Computed values

Crystal; Functional; Remark; Diffusion barrier of the Cu_RhV_Rh pair [eV]
Cu diffusion in the Rh bulk; GGA-PBEsol; the same calculation in r2SCAN missed its lab check; 1.76